crystal, case, method, remark, result
bare Mo(110) slab, "surface Mo atom (bonded to 10 Mo, and to 2 C of the adsorbate; 0.1 Å above the adsorbate-free surface's top heavy atom) beside intact adsorbed RuCp2, adsorbed at a surface density of 0.89 × 10¹⁴ per cm²", PBEsol ΔSCF on r2SCAN+rVV10 geometries, "its lab check passed, but had no case like this; partly dissociated, with a bond stretched by over 18%", BE(Mo 3d5/2) relative to the Fermi edge with single-line experimental calibration 227.80 eV; ΔBE(Mo 3d5/2) vs. the substrate peak -0.09 eV
a-InGaZnO4 with OH coverage of 6.9 nm⁻², "Mo atom (in F4Mo; bonded to 4 F, and to 2 O of the surface) of the adsorbed product of the step O-H* + O-MoF5* → (O)2MoF4* + HF (earlier: MoF6 binds at O-H and loses F as HF), adsorbed at a surface density of 0.86 × 10¹⁴ per cm²", r2SCAN ΔSCF on r2SCAN+rVV10 geometries, "its lab check passed, but had no case like this; one small patch, and a learned potential made the glass; the surface is metastable, as it has a lower form; its calibration, in a metal, may not carry over; the product may have lower forms; less sure, as electrons probably drifted into a level that the hole pulls down; functionals disagree widely; less sure for a transition metal in a compound", "Mo 3d5/2 core-level binding energy (CLBE, from the surface's pre-adsorption vacuum level, aligned to one measured peak) 238.60 eV"
hydroxylated monoclinic HfO2 (-111) facet with 2.3 terminal OH and 2.3 μ-OH groups per nm², "Mo atom (in Cl3HMoO; bonded to O and 3 Cl, and to 2 O of the surface) of the adsorbed product of the step O-MoCl4* + H2O → O-MoCl3(OH)* + HCl (earlier: MoCl5 binds at O-H and loses Cl as HCl), adsorbed at a surface density of 0.76 × 10¹⁴ per cm²", HSE06 ΔSCF on r2SCAN+rVV10 geometries, "its lab check passed, but had no case like this; its calibration, in a metal, may not carry over; the product may have lower forms; about the mean of a spin-split line; functionals disagree widely; less sure for a transition metal in a compound", "Mo 3d5/2 core-level binding energy (CLBE, from the surface's pre-adsorption vacuum level, aligned to one measured peak) 237.73 eV"
"clean, distorted cubic TaN(100) surface", "Mo atom (in ClMoO2; bonded to 2 O and Cl, and to N and Ta of the surface) of the adsorbed product of the step MoO2Cl2 → MoO2Cl* + Cl*, adsorbed at a surface density of 0.65 × 10¹⁴ per cm²", r2SCAN ΔSCF on r2SCAN+rVV10 geometries, "its lab check passed, but had no case like this; the thin slab distorts; the surface is metastable, as it has a lower form; the program warned about the relaxation's electronic state; the slab is probably too thin, so it may be 0.4 eV off; its calibration, in a metal, may not carry over; the product may have lower forms; less sure for a transition metal in a compound", BE(Mo 3d5/2) relative to the Fermi edge with single-line experimental calibration 228.57 eV